PBEsol ΔSCF on r2SCAN geometries predicts that Ag on Zn's site next to In on Zn's site in wurtzite ZnO [P63mc] (charge 0, atom: Ag with 4 O at 2.25 to 2.37 Å, part of the defect) (remark: such values missed their lab check, which had only other elements) has an Ag 3d core-level shift with respect to Ag_Zn in the -1 charge state of 0.47 eV.